Compound & System & Theory & Remark & Result \\
\hline
Ru(0001), with a quarter layer of O in hcp hollows (2×2) & C atom (bonded to O and 2 C; one of 2 alike) of intact adsorbed acetylacetone (enol), coverage 0.99 per nm² & RPBE ΔSCF on r²SCAN+rVV10 geometries & not checked against measurements & core-level C 1s binding-energy shift (relative to C bonded to O and 2 C in gaseous Hacac, 1.25, 1.43 and 1.50 Å from its heavy neighbours, after adding the adsorbate-free surface's work function) -1.90 eV \\
α-cristobalite SiO$_2$(101) surface with 4.9 single silanol groups per nm² & C atom (in C2H8NSi; bonded to 3 H and N; one of 2 alike) of the adsorbed product of the step O-SiH(NMe2)2* → O-SiH2(NMe2)* + MeN=CH2 (earlier: SiH(NMe2)3 binds at O-H and loses NMe2 as HNMe2), coverage 0.61 per nm² & r²SCAN ΔSCF on r²SCAN+rVV10 geometries & not checked against measurements; the product may have lower forms & core-level C 1s binding-energy shift (relative to C bonded to 3 H and N in gaseous SiH(NMe2)3) 0.29 eV; initial-state part of the C 1s shift (relative to C bonded to 3 H and N in gaseous SiH(NMe2)3) 0.85 eV; final-state (screening) part of the C 1s shift (relative to C bonded to 3 H and N in gaseous SiH(NMe2)3) -0.56 eV \\